Simulation summary

- pristine Ru(0001), reaction Ru(EtCp)(NC4H4) → Ru(EtCp)* + NC4H4* (Ru(EtCp)(NC4H4) = (ethylcyclopentadienyl)(pyrrolyl)ruthenium) at a full inhibitor layer of (dimethylamino)trimethylsilane (bound by SiMe3(NMe2) → SiC5H14N* + ½ H2; 1.9 per nm²), less one molecule per cell,, surface cell area 1.57 nm²: rev-vdW-DF2//r2SCAN+rVV10 (remark: not checked against measurements) energy of the adsorbed products relative to the separated reactants -1.96 eV
- the reaction Zn(C2H5)2* + MoO2F2* → Zn(C2H5)2F* + MoO2F* on Mo(110): RPBE//rev-vdW-DF2 (remark: this method puts whole depositions too far uphill; a bond is so stretched that an adsorbate may be little more than its pieces) reaction energy for separately adsorbed reactants and products 0.23 eV